{"compound": "Rb2NiP2", "space_group": "Cmcm", "method": "HSE06", "calculated minimum vertical gap between the valence and conduction bands [eV]": 1.99}
{"compound": "Sm2O2S", "space_group": "P-3m1", "system": "temperature: 300, carriers: holes, doping: 19", "method": "AMSET in r2SCAN", "thermoelectric power from AMSET for 10¹⁹ holes/cm³ at 300 K [μV K⁻¹]": 378}
{"compound": "LiGaF3", "space_group": "P-1", "method": "r2SCAN", "mean atomic volume [Å³ per atom]": 13}
{"compound": "tetragonal CuIn3P2S2", "space_group": "P-4m2, no. 115", "method": "r2SCAN, at 300 K with vibrations", "r2SCAN volume at 300 K including vibrational effects [Å³ per atom]": 23.66}
{"compound": "trigonal sodium barium technetium hydride NaBa2TcH6", "space_group": "P-3m1, no. 164", "method": "a learned potential, which relaxed it where DFT didn't", "MLIP-optimized volume [Å³ per atom]": 15.30, "formation energy after relaxation with a machine-learned potential only [eV atom⁻¹]": -0.389, "energy above hull (E_hull) from relaxation with only a machine learning interatomic potential [meV atom⁻¹]": 70}
{"compound": "Sc3FeC4", "space_group": "Immm", "method": "r2SCAN", "calculated bandgap energy [eV]": 0.0, "experiment": "band gap = 0 eV (a metal, no gap)"}
{"compound": "SrZrO3", "space_group": "Pnma", "method": "HSE06", "calculated minimum vertical gap between the valence and conduction bands [eV]": 5.34}
{"compound": "orthorhombic ScI2Cl", "space_group": "Immm, no. 71", "method": "r2SCAN+rVV10", "calculated minimum vertical gap between the valence and conduction bands [eV]": 2.19}
{"compound": "barium monoferrite (BaFe2S4)", "space_group": "I4/m, no. 87", "method": "r2SCAN", "net magnetization [μB per atom]": 0.0}
{"compound": "monoclinic ReOBr2", "space_group": "C2/m, no. 12", "method": "r2SCAN", "lowest principal plasma energy [eV]": 0.96, "solar absorption efficiency of a flat surface [%]": 56, "−Re(ε)/Im(ε) at a wavelength of 633 nm": 0.00, "reflectivity at 633 nm [%]": 44, "T_vis (daylight, 10 nm thick film) [%]": 93}
{"compound": "tetragonal lanthanum cadmium hydride La2CdH2", "space_group": "I4/mmm, no. 139", "system": "wavelength: 633, thickness: 10", "method": "r2SCAN, from the optical spectrum", "Drude plasma frequency [eV]": 3.53}
{"compound": "hexagonal CsB2C4", "space_group": "P-62m, no. 189", "method": "r2SCAN", "mass per unit volume [g/cm³]": 3.07, "cohesive energy [eV atom⁻¹]": 6.25, "density of states at the Fermi level [per eV per atom]": 0.293}